Crystal  Symmetry  Theory  Bulk modulus [GPa]
Ba2TcH7  Cm, No. 8  DFT-PBEsol  38